Calculated properties

Formula & Space group & Case & Theory & Remark & Result \\
\hline
Ag$_{2}$CdSnTe$_{2}$SSe & P1 & - & GGA-PBEsol & - & mixing enthalpy with respect to Cm Ag$_{2}$CdSnS$_{3}$Se and Cm Ag$_{2}$CdSnTe$_{3}$Se 5.757 meV/atom \\
BaAuCu & P-6m2 & Ag substitutional on Au, 1/8 substitution & HSE & - & ΔE$_{sub}$ 0.87 eV \\
MoPd2 & Cmcm & (001) surface, 11.1 Å film & r²SCAN & - & surface formation energy 1.91 J/m^2 \\
Ba$_{4}$AuGa & P4/mmm & La substitutional on Ba (next to 5 Ba and 4 Ga), 1/16 substitution & GGA-PBEsol & - & DOS within ~0.4 eV of E$_{F}$ 0.953 states/eV per atom \\
americium trichloride & P6$_{3}$/m & - & LDA+U & - & maximum spin magnetic moment on a single atom 5.766 μB \\
Sc$_{2}$Ga$_{2}$Al & P4/mbm & neutral missing Ga atom, 30-atom simulation cell & r²SCAN & - & mean outward NN displacement Δr around the defect -0.001 Å; maximum host-atom displacement 0.143 Å \\
In$_{2}$PAs(110) surface & P4/mmm & 8.3 Å thick layer & GGA-PBEsol & - & surface formation energy 0.50 J/m^2 \\
TaIr & Pmma & Nb substituting for Ir (site 1 of 2), 1 in 12 & OFR2 & - & DOS within ~0.4 eV of E$_{F}$ 0.782 states/eV per atom \\
Sn2Ge3S2Se3 & Cm & (010) surface, 5.9 Å film & HSEsol & - & calculated E$_{g}$ 0.88 eV \\
Cd2HfSnO6 & R3 & Al substituting for Sn, 1 in 4 & LDA & doubtful: it includes the strain energy of another functional's geometry & ΔE$_{sub}$ -1.73 eV \\
NbPt6Ni2 & - & (100) film, about 11 Å thick (on the ordered crystal's own axes), with Ir for the outermost Pt & optB88-vdW & - & WF 4.85 eV \\
ScPtGe(001) surface & Pnma & 14.8 Å thick layer & r2SCAN+SOC & doubtful & DOS within ~0.2 eV of E$_{F}$ 0.464 states/eV per atom \\